Computed values

formula	symmetry	system	method	remark	hole effective mass (harmonic mean over directions) [m0]
O₁₀Ta₃V	No. 6	-	optB88-vdW+U	-	2.942
CaO₆PbZr₂	No. 121	-	DFT (PBE)	-	1.190
HfZr2TiO8	I-4	+2% uniaxial strain along [001]	revTPSS	-	1.569
Hf₂S₆Ti	No. 12	biaxial ε∥ = -1%, (001) plane	PBE+D3(BJ)	doubtful: the gap is so narrow that the bands may be inverted	0.341
Ge3SiO8	C2	-	DFT-LDA	-	2.861
K₂NbO₆Sb	No. 6	under +1.5% shear between [100] and [010]	DFT (r2SCAN)	doubtful	1.266
NiO₆Ti₂Zn	No. 146	-	WC	doubtful	4.342
Al₃N₄Y	No. 221	-	WC	-	0.398